1. hydroxylated In₂O₃ (bixbyite) (111), 3.4 bridging OH/nm^2, reaction O-H* + In(NMe2)3 → O-In(NMe2)2* + HNMe2 (first ligand exchange), 1.78 nm² cell: HSE06-D3(BJ)//r²SCAN+rVV10 (remark: not checked against measurements; the path is probably at a poor site) reaction energy (from the separated reactants to the separated products) -2.19 eV, reaction energy (from the separated reactants to the adsorbed products, before desorption) -2.99 eV, desorption energy of the gaseous product 0.80 eV
2. fourth transition state in the aqueous cleavage of the Si-N bond of Si(NHSiH3)3-NH2 (a cluster model of silicon nitride) by HF with H3PO4, 3 further explicit waters, etchant at 1 mol/L, its parts already together, associative path; at this point: Si-O breaks: ωB97M-V/SMD//B3LYP-D4 Si-N Wiberg bond order (bond to the leaving group) 0.48, intrinsic atomic orbital charge on the central Si 1.75 e, intrinsic atomic orbital charge on the leaving N -0.74 e
3. dissociation of adsorbed CHCC into adsorbed CH and C2 on the Si-terminated NbSi₂(10-12) surface: rev-vdW-DF2 (remark: not checked against measurements; the surface itself rearranges) reaction energy (each species adsorbed separately) 0.43 eV
4. Mo(NH₃)(PF₃)₅/β-Mo₂N(001) (mixed Mo/N termination): rev-vdW-DF2 shortest bond from adsorbate F to surface Mo 2.44 Å, longest Mo-P bond length within the adsorbate 2.37 Å, longest F-P bond length within the adsorbate 1.65 Å, Mo-N bond length within the adsorbate 2.33 Å
5. noncentrosymmetric orthorhombic Pca2₁ polymorph of HfO₂, (111) film at +2% biaxial strain, uniform polarization reversal with the polar and spacer layers swapping roles: HSE06 on r²SCAN+rVV10 geometries calculated band gap (at the transition state) 6.71 eV
6. Au segregated at the Σ9 (221)[1-10] symmetric tilt grain boundary in fcc Cu, substituting for Cu 2.2 Å from the boundary plane, one solute atom per 0.77 nm²: r2SCAN meta-GGA (remark: this method missed its lab check) segregation energy from a substitutional site in bulk Cu (negative if bound) -0.11 eV
7. Si2N2O [Cmc21], Cu on Si's site, in its lowest form at each charge: HSE06 hybrid DFT (remark: not checked against measurements) transition level above valence band (-1/-2) 2.58 eV, pressure coefficient of the transition level's height above the valence band (-1/-2) 34 meV/GPa, pressure coefficient of the transition level's depth below the conduction band (-1/-2) 24 meV/GPa
8. methylated amorphous SiO2 (a model of SiOCH), with 2.8 Si-CH3 and 1.4 OH per nm², carrying the product of O-H* + Ru(tmm)(CO)3 → O-Ru(CO)3(tmm·H)*, H2 adsorbed, 1.45 nm² cell, gas at 10 Pa: transition-state theory on optB88-vdW//r²SCAN+rVV10 (remark: not checked against measurements; one patch of a glass that a learned potential made; the precursor's own reaction is doubtful; the slab may have a lower form) log10 of the equilibrium fractional coverage by the intact molecule, ignoring reactions (250 °C) -7.4
9. InGaZnO₄ (amorphous, quench rate = 270 K/ps), O atom (bonded to 1 In, 1 Ga and 1 Zn; 3.24 Å from the defect) at interstitial H (charge -1; as H on metal; nearest metals Zn at 1.7 Å, In at 2.0 Å, Zn at 2.1 Å, Ga at 2.7 Å and Ga at 3.4 Å): LAK on r²SCAN geometries (remark: such values missed their lab check; a learned potential made the glass; usually not the lowest form at this charge) quadrupole coupling C_Q of ¹⁷O 4.53 MHz
10. tantalum- and nitrogen-doped tetragonal Hf₀.₅Zr₀.₅O₂ (space group P42/nmc) with Ta on 6.25% of the cation sites and N on 3.12% of the anion sites, stress-free, one quasi-random Hf15Zr15Ta2O62N2 cell: r²SCAN+rVV10 volume per cation site 33.40 Å³
11. amorphous Si3N4 with 4.3 NH2 and 4.3 NH per nm², reaction Ru(tmm)(CO)3 → Ru(tmm)(CO)2* + CO (Ru(tmm)(CO)3 = tricarbonyl(trimethylenemethane)ruthenium) at a full inhibitor layer of butanoic acid (bound by nPrCOOH + NH2* → C4H7O2* + NH3; 4.3 per nm²), less one molecule per cell,, 1.16 nm² cell, gas at 10 Pa: transition-state theory on r²SCAN+rVV10 (remark: not checked against measurements; its edge-sharing tetrahedra may be unusually reactive; one patch of a glass that a learned potential made; the slab has a lower form; with estimated vibrations) log10 of the prefactor of the reaction from the adsorbed state in s⁻¹ (250 °C) 13.5, log10 of the rate constant of the reaction from the adsorbed state in s⁻¹ (250 °C) -7.4
12. m-ZrO₂, defect pair of a C substitutional on O and an O vacancy (CO–VO), charge -1, spin 1/2, on the O site with 4 Zr at a mean 2.21 Å and the O site with 3 Zr at a mean 2.09 Å, about C1 symmetry, nucleus: C with 4 Zr at 2.10 to 2.19 Å, part of the defect, 4.38 Å from the atom with the most spin: DD-PBE0 on HSE06 geometries isotropic ¹³C hyperfine coupling a -0.49 MHz, axial ¹³C hyperfine coupling b (A∥ = a + 2b) 3.31 MHz, net spin on the atom (in its Voronoi cell) 0.046 electrons
13. the reaction MoO2Br* → MoO2* + Br* on Si-terminated Mo3Si(110): harmonic transition-state theory on rev-vdW-DF2 (remark: this method missed its lab check on barriers) log10 of the forward rate constant in s⁻¹ (200 °C) 5.0, log10 of the forward rate constant in s⁻¹ (300 °C) 6.4, log10 of the forward rate constant in s⁻¹ (400 °C) 7.4, log10 of the backward rate constant in s⁻¹ (300 °C, per site at unit coverages) 5.2
14. gaseous VO2Cl, name: chlorodioxovanadium: ωB97X-D3(BJ) V-O distance (center to ligand) 1.563 Å, V-Cl distance 2.181 Å, Cl-V-O angle 121 degrees, O-V-O angle 110 degrees
15. clean Si₀.₂₅Ge₀.₇₅(001)-(2×1), coherently strained to the Si lattice constant (−3.0%), reaction SiH3CH3(g) → SiH2CH3* + H* (dissociative adsorption) at the two atoms of one dimer (bare Si and bare Si), 2.36 nm² cell: transition-state theory on HSE06-D3(BJ)//r²SCAN+rVV10 (remark: r2SCAN+rVV10 missed its lab check on barriers; one random arrangement of the alloy) log10 of the rate of crossing the barrier in s⁻¹ (from the gas at 1 Torr, per free site, 300 °C) 3.7, log10 of the rate of crossing the barrier in s⁻¹ (from the gas at 1 Torr, per free site, 400 °C) 3.4, log10 of the rate of crossing the barrier in s⁻¹ (from the gas at 1 Torr, per free site, 500 °C) 3.2, log10 of the rate constant of crossing the barrier in s⁻¹ (from the adsorbed state, 300 °C) 9.2, log10 of the rate constant of crossing the barrier in s⁻¹ (from the adsorbed state, 400 °C) 9.6, log10 of the rate constant of crossing the barrier in s⁻¹ (from the adsorbed state, 500 °C) 9.9
16. InAs (F-43m) with Ge replacing 1.56% of the As atoms (2.8×10²⁰ cm⁻³), periodic array of neutral dopants, at the undoped r2SCAN+rVV10 lattice, no spin-orbit coupling: TASK on r²SCAN geometries (remark: the same calculation in HSE06 missed its lab check) calculated change in the band gap on doping (between the host-like band edges) -0.042 eV
17. elementary step SiHSiH* → 2SiH* on the Ru(10-15) surface: harmonic transition-state theory on optB88-vdW//rev-vdW-DF2 (remark: the same calculation in rev-vdW-DF2 missed its lab check on barriers) log10 of the backward rate constant in s⁻¹ (300 °C, per site at unit coverages) 4.6
18. NH3 adsorbed on Rh(211): detailed balance with unit sticking on RPBE//rev-vdW-DF2 (remark: the same calculation in rev-vdW-DF2 missed its lab check on binding energies) log10 of the desorption rate constant in s⁻¹ (200 °C) 8.3, log10 of the desorption rate constant in s⁻¹ (300 °C) 9.3, log10 of the desorption rate constant in s⁻¹ (400 °C) 10.1
19. isolated neutral Ga–Ru diatomic system, lowest electronic state found, relative to the separate atoms: scalar-relativistic Hartree-Fock (remark: not checked against measurements) interaction energy (2.2 Å apart) 0.469 eV
20. the reaction HI* → H* + I* on Al-terminated Al3Ta(110): RPBE//rev-vdW-DF2 (remark: not checked against measurements) reaction energy (each species adsorbed separately) -1.33 eV
21. substitutional As at the Co site 3.8 Å below the Si-terminated CoSi₂(111) surface: rev-vdW-DF2 (remark: this method missed its lab check on pure metals; the thin clean slab is slightly more stable with its upper planes slid) substitution energy (As taken from gaseous AsH3 minus 3/2 H2, Co returned to ferromagnetic solid Co) 1.46 eV
22. TiN(111) terminated by a full O overlayer where the next N plane would sit, with one H per three O, inhibitor layer of butylphosphonic acid (bound by BuPO3H2 → BuPO3H2*), 1.62 nm² cell: rev-vdW-DF2//r²SCAN+rVV10 (remark: r2SCAN+rVV10 missed its lab check on layers' densities and losses) reaction energy per added molecule (from 3.7 to 4.3 per nm²) -1.88 eV, reaction energy per added molecule (from 4.3 to 4.9 per nm²) -1.13 eV, reaction energy per added molecule (from 4.9 to 5.5 per nm²) 0.21 eV
23. gaseous MoO: ωB97M-V//PBE0-D3(BJ) energy of the broken-symmetry triplet relative to the quintet 26.1 kJ/mol, energy of the broken-symmetry singlet relative to the quintet 52.5 kJ/mol
24. Cu substituting for Al at the Σ11 (113)[1-10] symmetric tilt grain boundary in L12 Al3Sc, one solute atom per 1.11 nm²: RPBE (remark: not checked against measurements) segregation energy from a substitutional site in bulk Al3Sc (negative if bound) (most stable site) 0.14 eV